Computed values

compound  space group  theory  average electron effective mass [m0]
C10H11N3O4  P-1  r2SCAN+rVV10  13.00